PBEsol gives LiIn (P4/mmm) (remark: doubtful: the k-mesh, or the interpolation on it, may be too coarse) a lattice parameter a of 3.394 Å and a c of 3.239 Å.

PBE predicts that FeCoMn<sub>2</sub> (F-43m) ((111) in-plane biaxial strain of +1%) has a lattice parameter a of 5.701 Å, a density of 8.054 g cm⁻³, a nearest-neighbor distance averaged over all atoms of 2.440 Å, a shortest Mn–neighbor distance in the first coordination shell of 2.438 Å, a largest Mn–ligand distance in the first coordination shell of 2.479 Å and an out-of-plane strain normal to (111) of -0.530 %.

PBE predicts that a sheet of GeBiSbTe4 has a lattice parameter a of 4.297 Å, a length of lattice vector b of 7.455 Å, a nearest-neighbor distance averaged over all atoms of 2.995 Å, a separation of the outermost nuclei along the surface normal of 11.28 Å, a shortest Ge–neighbor distance in the first coordination shell of 2.840 Å and a largest Ge–ligand distance in the first coordination shell of 2.852 Å.

PBE gives Zr<sub>3</sub>GeO<sub>8</sub> (I-42m) a lattice parameter a of 5.043 Å, a c of 10.57 Å, a density of 5.859 g cm⁻³, a nearest-neighbor distance averaged over all atoms of 1.959 Å, a shortest O–neighbor distance in the first coordination shell of 1.797 Å and a largest O–ligand distance in the first coordination shell of 2.198 Å. When Zr3GeO8 (I-42m) is measured, a = 5.005, c = 10.55 Å (neutron diffraction).